crystal, symmetry, system, theory, remark, result
"hydroxylated β-Ga2O3(010), with 5.8 terminal OH and 5.8 bridging OH per nm²", -, "etch step *Ga + *OH + HCl(g) → *Ga-Cl + H2O(g) (HCl turning OH into H2O), 1.37 nm² slab model", rev-vdW-DF2//r2SCAN+rVV10, not checked against measurements; no saddle was found, "largest forward energy span between any two states of the reaction profile, including desorption 0.72 eV"
the reaction CH3CH2C(O)CHCHCCH* → CH3CHC(O)CHCHCCH* + H* on Mo(110), -, -, RPBE//rev-vdW-DF2, -, "E_TS − E_IS, with the adsorbed reactant as initial state 0.65 eV; apparent activation energy relative to the gas-phase reactant -3.48 eV"
"Si:ZrO₂ in the antipolar Pbca phase, 6.25 cation% Si", -, "lattice-matched to the polar phase's (001) plane under +2% biaxial strain, own minimum-energy orientation, cation disorder from a single Zr₃₀Si₂O₆₄ SQS", GGA-PBEsol, not checked against measurements, smallest pseudocubic lattice constant 4.925 Å; length of the middle pseudocubic axis 5.139 Å; longest pseudocubic lattice parameter 5.396 Å
two-atom system of uncharged Ge and Cd in free space, -, "lowest state found, referenced to the free atoms", scalar-relativistic Hartree-Fock, not checked against measurements, pair potential V(r) at r = 1.4 Å 30.10 eV; pair potential V(r) at r = 1.5 Å 20.05 eV; pair potential V(r) at r = 1.6 Å 13.46 eV; pair potential V(r) at r = 1.8 Å 6.037 eV; pair potential V(r) at r = 2 Å 2.525 eV; pair potential V(r) at r = 2.2 Å 0.855 eV
amorphous SiO₂ on single-layer MoS₂, -, O atom (bonded to 1 Si at 1.54 Å; 0.0 Å from the defect's centre; 0.7 Å into the amorphous SiO2 from the interface) at an O dangling bond (backed by one Si) (charge -1; 0.7 Å into the amorphous SiO2 from the interface) in a stack, HSE06 on HSE06+D3(BJ) geometries, one small model of the interface, IAO atomic charge of oxygen in the electronic ground state -1.05 e
Si–H bond scission by OH⁻(aq) in the SiGe model cluster Si(GeH₃)₃–H, -, "3 additional explicit water molecules, 1 M etchant, associative mechanism", r2SCAN-D4/SMD//B3LYP-D4, "this method missed its lab check; in ωB97M-V/SMD it lies below a neighboring minimum, so is no barrier from that side", free energy of the third activated complex (H transfer) relative to the sum of the individual reactant free energies at 25 °C 48.3 kJ mol⁻¹
cubic W, Im3̄m, "He at an interstitial site, ground-state configuration, He adjacent to 4 W", r²SCAN, -, "smallest ħω of the three localized He modes in a rigid host lattice 59 meV; He LVM energy (middle of 3 modes, fixed host) 59 meV; ħω_max of the three He modes (fixed host) 62 meV"
MoO2I2 adsorbed on Si-terminated hexagonal MoSi2(10-11), -, -, RPBE//rev-vdW-DF2, the same calculation in rev-vdW-DF2 missed its lab check on binding energies, harmonic free energy of adsorption at 10 Pa and 200 °C -0.21 eV; harmonic free energy of adsorption at 10 Pa and 300 °C 0.09 eV; harmonic free energy of adsorption at 10 Pa and 400 °C 0.39 eV
non-crystalline HfO₂ with 6.7 surface OH groups per square nanometer, -, "(tert-butyl)(dimethylamino)dimethylsilane adsorbed, slab cell with a surface area of 1.19 nm²", ωB97M-V//r2SCAN+rVV10, not checked against measurements; one patch of a glass that a learned potential made, ΔE_ads for the molecularly adsorbed state (negative = stable) -1.23 eV
gaseous InH3(NHMe2), -, -, PBE0-D3(BJ), -, "dipole moment μ 4.56 D; HOMO eigenvalue -7.28 eV; computed HOMO–LUMO gap 6.72 eV; zero-point energy (ZPE) 297.0 kJ mol⁻¹; molar entropy under standard conditions of pressure, 298 K 363 J/(mol K); ω of the strongest IR band (harmonic) 1749 cm-1"
orthorhombic K₃Au₅In, Imma, "DFT-r2SCAN optimised structure, a_0 < c_0 < b_0", r²SCAN, -, ballistic conductance per unit area across the (111) plane 0.218 ×10¹⁵ S/m²
beta-Si₃N₄, -, "pair made of substitutional O on the N site and substitutional P on the Si site, net charge -1, electron spin 1/2, host N site with 3 bonds to Si averaging 1.73 Å, symmetry close to C1", PBEsol on HSE06 geometries, this charge is never the stable one, combined contribution of all nitrogen atoms to the net spin magnetisation 0.34 electrons; combined contribution of all oxygen atoms to the net spin magnetisation 0.00 electrons; combined contribution of all phosphorus atoms to the net spin magnetisation 0.53 electrons; combined contribution of all silicon atoms to the net spin magnetisation 0.13 electrons
"Sr,Ta-codoped polar orthorhombic ZrO₂ (Pca2₁) with 3.12% Sr and 6.25% Ta on the cation sites", -, "cell and ions relaxed to zero stress, single Zr₂₉Ta₂SrO₆₄ SQS cell", DFT-LDA, -, "average clamped static dielectric constant 25.0; static k value along the long a-axis at fixed strain 21.9; ε_22(0), electronic plus ionic, at fixed strain 27.7; static dielectric constant along the polar c axis at fixed strain 25.6"
BCl₃ + SiH₄ → BHCl₂ + SiH₃Cl ligand-exchange transition state in the gas phase, -, singlet reaction channel, ωB97X-D3(BJ), -, d(B–Cl) of the breaking bond 1.92 Å; Mayer bond order for the B-Cl bond being cleaved 0.85; d(Si–H) of the breaking bond 1.76 Å; Mayer bond order for the Si-H bond being cleaved 0.38; r(B–H) for the bond being formed 1.27 Å; Mayer bond order of the forming B-H bond 0.57
diffusion of Cr along the Σ9 (221)[11̄0] symmetric tilt grain boundary of fcc Au, -, -, GGA-PBEsol, the same calculation in r2SCAN missed its lab check, energy barrier for migration along [11̄0] of the pair formed by Cr on an Au site and an Au vacancy 0.58 eV; energy barrier for migration along [114̄] of the pair formed by Cr on an Au site and an Au vacancy 0.58 eV
gas-phase dissociative ionization e⁻ + CF3C≡CF → CF3 + C2F⁺ + 2 e⁻, -, parent molecule: tetrafluoropropyne, PBE0-D3(BJ)//ωB97X-D3(BJ), -, minimum energy thermochemically required for the reaction at 0 K 16.34 eV
amorphous phase of InGaZnO₄ (270 K/ps quench), -, "Ga atom (with a share of the trapped electrons; neighbours O at 1.88, 1.88 and 1.93 Å; nearest metal In at 2.64 Å; 2.56 Å from the defect) at interstitial H (charge -1; as a hydroxyl; nearest metals Zn at 2.4 Å, Zn at 2.4 Å, In at 2.5 Å, Ga at 2.6 Å and In at 2.6 Å)", HSE06 on r2SCAN geometries, "such values missed their lab check; a learned potential made the glass; metals trap two of the electrons, and in HSE06 such forms are almost never as stable as charge +1; the sign means little, as η is near 1", C_Q (e²qQ/h) of ⁷¹Ga 9.0 MHz; electric-field-gradient (EFG) asymmetry η 0.76
clean (111) surface of aluminum, -, "surface Al atom (bonded to 2 Al, and to C, N and Si of the adsorbate; 2.1 Å above the adsorbate-free surface's top heavy atom) beside the adsorbed product of the step SiMe3* → SiMe2* + Me* (earlier: SiMe3(NMe2) dissociates at its bond to NMe2), surface coverage 0.91 nm⁻²", r2SCAN on r2SCAN+rVV10 geometries, the product may have lower forms, "Q_Bader of Al (ground state) 1.92 e; Bader charge on Al in the core-hole state, including the charge of the hole 0.66 e"
aqueous Si–N cleavage of the Si(NHSiH₃)₂(OH)-NHSiH₃ cluster model of SiN_x with water as the reactant and H₂SO₄ as the promoter, -, "3 additional explicit water molecules, 1 M preassociated etchant, associative pathway", B3LYP-D4/C-PCM, this method missed its lab check; ωB97M-V's Si-N barriers are far below those from measured etch rates, increase in Gibbs energy at 25 °C across the pair of points setting the barrier in ωB97M-V 38.3 kJ mol⁻¹
"hydroxylated monoclinic ZrO2(-111), with 4.5 bridging OH per nm²", -, "reaction O-H* + Hf(MeCp)2Me(OMe) → O-Hf(MeCp)2(OMe)* + CH4 (Hf(MeCp)2Me(OMe) = methoxo(methyl)bis(methylcyclopentadienyl)hafnium), 1.33 nm² cell", r2SCAN+rVV10, this method missed its lab check on barriers; includes a rearrangement of the surface; other bonds change too, energy barrier with respect to the adsorbed state 0.69 eV
"Ru(0001), with a quarter layer of O in hcp hollows (2×2)", -, "surface Ru atom (bonded to O and 9 Ru, and to Cl of the adsorbate; 1.1 Å below the adsorbate-free surface's top heavy atom; one of 2 alike) beside reacted WOCl4 (split into Cl3OW (on O and Ru) and Cl (on Ru)), coverage 0.99 per nm²", PBEsol ΔSCF on r2SCAN+rVV10 geometries, "its lab check passed, but had no case like this; other products may be lower", "Ru 3d5/2 binding energy (referenced to the Fermi level, calibrated to one measured line) 280.10 eV; Ru 3d5/2 core-level shift with respect to the substrate line 0.11 eV"
TS2 of Si-N scission by H₃PO₄(aq) (silicon nitride modeled as the cluster Si(OH)₃-NHSiF₃), -, "3 further explicit waters, etchant at 1 mol/L, associative path; at this point: H transfer", B3LYP-D4/C-PCM, -, Si–N distance to the leaving group 1.739 Å; magnitude of the imaginary frequency ν‡ 568 cm-1
gaseous ZnEt(OtBu), -, name: (tert-butoxo)(ethyl)zinc, ωB97M-V//ωB97X-D3(BJ), -, weight of O-centered 2p orbitals in the vertical-ionization hole orbital 73 %; weight of C-centered 2p orbitals in the vertical-ionization hole orbital 17 %; RMS radius of the orbital vacated by vertical ionization 1.4 Å
anatase TiO2 with 1 Zr for Ti in 8 formula units, -, "(101) film at -2% biaxial strain, space group Cm, the ideal anatase cell's axes", GGA-PBEsol, the same calculation in PBEsol on the r2SCAN+rVV10 structure missed its lab check, ε_∞ along a 6.29; ε_∞ along b 6.66; optical-frequency dielectric constant for E ∥ c 5.87
amorphous 1:4:1 indium-gallium-zinc oxide, -, "In atom (bonded to 6 O; 3.34 Å from the defect) at interstitial H (charge +1; as a hydroxyl; nearest metals In at 2.5 Å, In at 2.7 Å, Ga at 3.0 Å, In at 3.2 Å and In at 3.3 Å)", r²SCAN, "not checked against measurements; a learned potential made the glass; without the cell's charged background, about 0.2 eV higher per unit of positive charge; with the core hole its sign may differ", In 1s BE shift (initial state only) vs. mean In BE of the defect-free film -0.27 eV; initial-state chemical shift of the In 1s XPS binding energy from the same atom's defect-free value 0.05 eV
gas-phase abstraction Ru(C2H5)Cp(CO)2 + OH → Ru(CH3CH)Cp(CO)2 + H2O, -, -, ωB97X-D3(BJ), -, length of the reacting C–H bond in the first reactant 1.10 Å; Mayer bond order of the reacting C-H bond in the first reactant 0.95; atomic charge of Ru in the first reactant from Hirshfeld population analysis 0.33 e; reaction-centre C charge in the first reactant by Hirshfeld partitioning -0.20 e
the reaction SiClCH3* → SiCH3* + Cl* on Si-terminated TiSi(210) (axes b < c < a), -, -, rev-vdW-DF2, -, "Si–Cl distance in the transition state, breaking bond 2.74 Å; rigid-slab imaginary frequency at the first-order saddle point, given as a positive number 70 cm-1; Q_ads^TS (Bader, net) -0.55 e; change in forward activation energy on including zero-point energy -0.01 eV"
Co ad-cluster of 2 atoms on Ta(110), -, "lowest-energy isomer identified, without surface reaction", r2SCAN+rVV10, this method missed its lab check; its magnetic state differs between methods, cluster binding energy per atom vs. separated adatoms on the surface (positive = bound) 0.00 eV; energy cost of splitting off one atom as an isolated adatom -0.01 eV; average energy per atom needed to remove all atoms of the cluster from the surface to vacuum as free atoms 4.65 eV
planar-constrained hexagonal h-AlN with 25% of the cations replaced by Mg and 12.5% by Ta, -, "epitaxially strained to the (0001) plane of the wurtzite phase at +2% biaxial strain, single Al₃₀Mg₁₂Ta₆N₄₈ SQS", HSE06 on r2SCAN+rVV10 geometries, not checked against measurements, "highest occupied level with respect to that of the wurtzite film, using the anions for alignment 0.40 eV; lowest unoccupied eigenvalue with the wurtzite film's set to zero (anion alignment) -0.79 eV"
Mo((CH3)3CNH2)N adsorbed on Mo/N-terminated β-Mo2N(001), -, -, rev-vdW-DF2, -, "minimum Mo-Mo bond length between adsorbate and surface 2.43 Å; shortest Mo-N distance (adsorbate Mo, surface N) 2.62 Å; shortest N-Mo distance (adsorbate N, surface Mo) 2.10 Å; C–C bond distance in the adsorbate 1.53 Å; longest intra-adsorbate Mo-N bond length 2.23 Å; C–N bond length in the adsorbate 1.51 Å"
Al₂O₃-on-Al₀.₂₅Ga₀.₇₅N heterostructure with (0001) substrate orientation, -, O atom (bonded to 3 Al at 1.78 to 1.93 Å; 3.0 Å from the defect's centre; 5.3 Å into the amorphous Al2O3 from the interface at the Ga face (0001) of Al0.25Ga0.75N) at an O vacancy (charge +1; spin moment 1 μB; 4.8 Å into the amorphous Al2O3 from the interface at the Ga face (0001) of Al0.25Ga0.75N) in a stack, HSE06 ΔSCF, atoms' shifts narrowly missed their lab check; one small model of the interface; the glass has partly ordered; the mean of any spin-split line; atoms move off their sites, O 1s CLS vs. mean BE inside defect-free a-Al₂O₃ 0.62 eV
hydroxylated (0001) surface of α-Al₂O₃ with a bridging OH density of 15.3 nm⁻², -, "reaction (O)2Al(OiPr)* + H2O → (O)2Al(OH)* + iPrOH (co-reactant's ligand exchange; following O-H* + AlMe2(OiPr) → O-AlMe(OiPr)* + CH4 and then O-H* + O-AlMe(OiPr)* → (O)2Al(OiPr)* + CH4; the grafted Al is bonded to one Al, two O and one OH of the surface), lateral cell area of 1.37 nm²", transition-state theory on rev-vdW-DF2//r2SCAN+rVV10, r2SCAN+rVV10 missed its lab check on barriers; the products lie above the transition state, "log10[k(300 °C)/s⁻¹], starting from the adsorbed state 9.0; log10[k(400 °C)/s⁻¹], starting from the adsorbed state 9.7"